Computed values

Within r²SCAN+rVV10, the reaction O-[C6H15Si]* + MoCl5 → O-MoCl4* + [C6H15Si]Cl at a full inhibitor layer of (tert-butyl)(dimethylamino)dimethylsilane (bound by SiMe2(tBu)(NMe2) + H* → SiC6H15* + C2H7N; 2.1 per nm²), less one molecule per cell, on amorphous SiO2 with 4.1 OH/nm² (A = 1.45 nm² per cell) (remark: one patch of a glass that a learned potential made; the slab has a lower form) is found to have a dTS(Si–Cl), reacting atoms of 3.25 Å, a dTS(Mo–O), reacting atoms of 2.06 Å, a dTS(Si–O), reacting atoms of 2.50 Å and a dTS(Mo–Cl), reacting atoms of 2.39 Å.
The reaction O-[C10H23Si]* + MoCl5 → O-MoCl4* + [C10H23Si]Cl at a full inhibitor layer of (dimethylamino)dimethyl(octyl)silane (bound by SiMe2(nOct)(NMe2) + H* → SiC10H23* + C2H7N; 2.7 per nm²), less one molecule per cell, on amorphous Al2O3 with 7.2 OH/nm² (A = 1.11 nm² per cell) was studied in r²SCAN+rVV10 (remark: an unconfirmed saddle; energies may be too low, as the slab itself rearranged; one patch of a glass that a learned potential made; the slab has a lower form), where its dTS(Si–Cl), reacting atoms equals 2.56 Å, its dTS(Mo–O), reacting atoms equals 1.95 Å, its dTS(Si–O), reacting atoms equals 2.04 Å and its dTS(Mo–Cl), reacting atoms equals 2.44 Å.